DFT results

NiSi(010) (clean surface, Pnma indexing, b = shortest axis), Cr atom (bonded to 6 C) of intact adsorbed Cr(CO)6, surface coverage 0.89 nm⁻² / r2SCAN ΔSCF on r2SCAN+rVV10 geometries (remark: not checked against measurements; the thin slab distorts; the surface is metastable, as it has a lower form; at best metastable, as a reacted form is lower; less sure for a transition metal in a compound) / XPS chemical shift of Cr 2p3/2 vs. Cr bonded to 6 C in Cr(CO)6(g) (adsorbate-free surface work function added) -2.51 eV / initial-state Cr 2p3/2 binding energy shift (vs. Cr bound to 6 C in gaseous Cr(CO)6, work function of the adsorbate-free surface added) -0.32 eV / final-state (FS) term of the Cr 2p3/2 CLS (ref. Cr bound to 6 C in Cr(CO)6 gas, adsorbate-free surface WF added) -2.19 eV